r²SCAN predicts that hexagonal HfZrCu2Ga2 (P-6m2, hexagonal) has a G-modulus of 89 GPa and an E of 220 GPa. r²SCAN+rVV10 predicts that CaSbO2Cl (P21/m) has a G-modulus of 24 GPa and an E of 62 GPa. r²SCAN predicts that Ca3LaTe4 (Pm-3m) has a G-modulus of 27 GPa and an E of 67 GPa. r²SCAN gives tetragonal LiPd6Te (I4/mmm, tetragonal) a G-modulus of 39 GPa and an E of 107 GPa.